Computed values

We ran DFT-r2SCAN on ZrTi2SnN [Cmcm] and found that its magnetization M is 0.00 Bohr magnetons per atom.

We ran r²SCAN+rVV10 on Sc₂CdO₄ [Fd-3m] and found that its magnetization M is 0.00 Bohr magnetons per atom.

We ran r²SCAN+DMFT at 600 K with a fixed double counting on CoV₇ [Im-3m] (remark: with mostly assumed scattering) and found that its κe(600 K) from paramagnetic DMFT is 57.1 W/mK.

We ran DFT-r2SCAN on Co₇Fe [Im-3m] and found that its ⟨ε2^inter⟩ (λ = 800–2500 nm) is 17.8, its volume-normalized absorption cross-section of a small spherical particle in water, averaged over λ = 700–1350 nm is 4.2 μm² per μm³ and its volume-normalized absorption cross-section of a small spherical particle in water, averaged over λ = 400–700 nm is 15.8 μm² per μm³.

We ran perturbation theory (r²SCAN) on ZnCd₂MgSe₄ [I-4] and found that its ε_inf specified in the AMSET settings is 5.8.

We ran DFT-r2SCAN on AlCoSc [Cmcm] and found that its average volume per atom is 15.5 A^3/atom.

When Mn₄Y₃LaSi₄ [P4mm] is calculated with DFT-r2SCAN, the mass density is 5.09 g/cm^3, the formation energy ΔEcp relative to the most competing phases is 12 meV per atom, the crystal binding energy relative to isolated atoms is 4.64 eV per atom and the electronic DOS g(EF) is 0.42 per eV per atom.

When BaLa4Ti4O15 [P3c1] is calculated with G₀W₀@r²SCAN, the G0W0 Fermi surface complexity factor for electrons is 2.3, the electron effective mass m* from single-shot GW along the axis of smallest mass is 2.06 m_0, the assured electron complexity factor (G0W0) is 2.3 and the assured conduction-band density of states effective mass in the G0W0 approximation is 5.37 m_0.

When ordered Rb₀.₂₅Na₀.₇₅Ag₂ [P3m1] (spin-orbit: if heavy) is calculated with isotropic Eliashberg theory in r²SCAN, the Tc from the isotropic Eliashberg equations using r2SCAN with any SOC correction applied is 0.0 K.

We ran HSE06+D3 on TlLaI [P4/nmm] and found that its theoretical E_gap is 0.00 eV.

When V₃AgO₈ [P2₁/m] is calculated with G₀W₀@r²SCAN, with spin-orbit coupling where it matters, averaged at 300 K, over all directions, the ⟨mh*⟩ (G₀W₀) is 7.59 m_0.

When Co₆FeMn [Amm2] is calculated with DFT-r2SCAN, the shear modulus G is 106 GPa and the Young's modulus is 269 GPa.

When ordered PbSe₀.₅S₀.₅ [R-3m] is calculated with strained cells' levels (r²SCAN, without spin-orbit coupling), the valence-band deformation potential is 3.9 eV.

We ran r²SCANh on Ca2LaTaO6 [Pc] and found that its theoretical lowest direct bandgap is 5.67 eV, its theoretical band gap with SOC is 5.48 eV, its mass density is 6.07 g/cm^3 and its formation energy ΔEcp relative to the most competing phases is -10 meV per atom.

When Sn₄MnTi [P6₂22] is calculated with r²SCAN, from the optical spectrum, the Drude plasma frequency is 3.20 eV.

We ran r²SCAN+U on Sn₃Mn₂O₈ [P6₃mc] and found that its average volume per atom is 12.8 A^3/atom.

When TlZnLi₅ [R3m] is calculated with G₀W₀@r²SCAN, the τe at 2 eV (G₀W₀) is 3.9 fs, the mean free path for inelastic scattering of 2 eV electrons at the G0W0 level is 3.6 nm, the mean free path for inelastic scattering of 5 eV electrons at the G0W0 level is 1.23 nm, the hot-hole lifetime at 2 eV (G0W0) is 1.9 fs and the hot-hole inelastic mean free path λh at 2 eV from one-shot GW is 0.9 nm.

When NbTe₄Br [C2/c] is calculated with HSE06, with r²SCAN's spin-orbit correction, the theoretical bandgap of the photodiode absorber is 0.79 eV.

When Ni₃Fe₂ [C2/m] is calculated with DFT-r2SCAN, the hyperbolic bandwidth is 0.00 eV, the CIELAB chroma is 2, the L* colour parameter is 83.7, the a* value is 0.00, the CIELAB b* is 2 and the lowest of the three principal plasma energies is 6.21 eV.

We ran DFT-r2SCAN on rosenhahnite (Ca₃Si₃O₁₀H₂) and found that its ΔEf is -2.91 eV per atom.

When HfSnO4 [Cmmm] is calculated with Boltzmann equation in r²SCAN, the relative coherence contribution to the lattice thermal conductivity at 300 K (BTE, r2SCAN) is 1.01 %, the κph anisotropy ratio (max/min, 300 K, r2SCAN-BTE) is 1.84, the lattice thermal conductivity along the least conductive direction at 300 K (BTE, r2SCAN) is 25.41 W/mK, the mean relative phonon linewidth at 300 K (BTE, r2SCAN) is 1.04 % and the r²SCAN-calculated mean κph at 300 K is 33.1 W/mK.

When Ga2SeS [P-3m1] is calculated with HSE06, with r²SCAN's spin-orbit correction, the theoretical bandgap of the photodiode absorber is 2.12 eV.

When PZT 75/25 (Pb₄Zr₃TiO₁₂) [I4mm] is calculated with a fit to the RPA's screening (on r²SCAN's bands), the screening wave vector is 1.36 Å⁻¹.

We ran r²SCAN+rVV10 on a (104) slab of W₃Ta₅ [P4/mmm] and found that its surface energy σ is 3.26 J m-2.